First-principles data

* Li10 Lu10 O19 (space group Imm2, #44): DFT-r2SCAN cell volume per atom 12.2 Å³ per atom
* KNi4P3 (space group P4/mmm): DFT-r2SCAN cell volume per atom 15.7 Å³ per atom
* Pt2 Ta1 (space group Cmcm, #63), (010) facet: DFT-r2SCAN work function Φ 4.98 eV
* Al1 Ga1 Nd1 O6 Y1 (space group P-1, #2), (010) facet: DFT-r2SCAN γ_surf 1.54 J m-2
* olivine lithium iron(II) arsenate (space group Pnma, #62): r2SCAN+U crystal density 4.27 g/cm³, signed distance to the hull of all other phases (positive above) 7 meV/atom
* defect chalcopyrite mercury gallium sulfide, (101) facet: r2SCAN+rVV10 γ_surf 0.59 J m-2
* C3 In2 N6 (space group C2/m, #12): DFT-r2SCAN crystal density 3.76 g/cm³, E_coh per atom 5.15 eV per atom
* Ga3 Pr5 (space group Cm, #8): DFT-r2SCAN (remark: 4f levels left out) computed energy gap 0.00 eV
* Ga3 Mn2 Se6 (space group C2/m, #12): r2SCAN+rVV10 largest atom-resolved magnetic moment 4.31 μ_B, magnetization 0.00 T, E(lowest non-FM order) − E(FM) -55 meV per magnetic atom
* Ba3 C1 F4 K1 N5 (space group Cmme, #67): r2SCAN+rVV10 E_form -2.14 eV per atom
* Hf15 Ir8 Re9 (space group F-43m, #216): DFT-r2SCAN bulk modulus 229 GPa
* Li2 O6 Rb1 Sc3 (space group P2/m, #10), (20-1) facet: r2SCAN+rVV10 (remark: a learned potential puts a cut that couldn't be used 0.32 J/m² lower) semilocal electron affinity χ = E_vac − E_C 0.78 eV, semi-local DFT ionization potential (IP) 4.78 eV